Computed values

When a pair made of an Y substitutional on Ge and an interstitial H atom (Y_Ge–Hᵢ) in hexagonal GeO₂ is calculated with HSE06, the net spin magnetic moment m_s at defect charge +1 is 1 Bohr magnetons and the net spin magnetic moment m_s at defect charge 0 is 0 Bohr magnetons.